Crystal	Space group	Case	Method	Electronic density of states near the Fermi level (within about 0.2 eV) [states/eV per atom]	ΔE vs. the undeformed cell [meV per atom]	Uniaxial stress (tension positive) [GPa]
Ag5Si	Amm2	uniaxially strained by +2% along [100]	DFT-r2SCAN	0.292	1.483	1.518